| Compound | Case | Theory | Remark | Result |
|---|---|---|---|---|
| C49 ZrSi2(001) / 4 atomic planes of hcp Ru(0001) / C49 ZrSi2(001) junction | bottom layer first, near-coincidence cell with 4, 17 and 4 surface unit cells, strain no more than 2.5%, twist angles between neighbouring crystals' close-packed directions θ_1 = 10°, θ_2 = 10° | r2SCAN | an idealized interface | interlayer spacing (between the Ru and the upper ZrSi2) 2.06 Å; shortest Ru–Si bond length across the Ru/top ZrSi₂ interface 2.31 Å; shortest Ru–Zr bond length across the Ru/top ZrSi₂ interface 2.51 Å |
| amorphous In-Ga-Zn oxide (In:Ga:Zn = 1:1:2) | H on metal at interstitial H (charge -1) | r2SCAN | such values missed their lab check, which had only other elements; a learned potential made the glass; some sites include a lasting rearrangement of the glass; most sites probably have a lower form | size of the quadrupole coupling C_Q of ²H (mean over the 4 sites where it's bonded to 2 Zn) 0.046 MHz |
| two-atom system of uncharged Sn and Sb in free space | lowest electronic state found, head-on collision, vs. center-of-mass energy | scalar-relativistic PBE0 | not checked against measurements | minimum interatomic separation R_min in a collision at 1 eV 2.038 Å; minimum interatomic separation R_min in a collision at 3 eV 1.943 Å; minimum interatomic separation R_min in a collision at 10 eV 1.759 Å; minimum interatomic separation R_min in a collision at 30 eV 1.524 Å; minimum interatomic separation R_min in a collision at 100 eV 1.242 Å; minimum interatomic separation R_min in a collision at 300 eV 0.996 Å |
| NbO(OH) → Nb(OH) + O (gas phase) | - | PBE0-D3(BJ)//ωB97X-D3(BJ) | not checked against measurements | bond dissociation energy D_0 7.24 eV |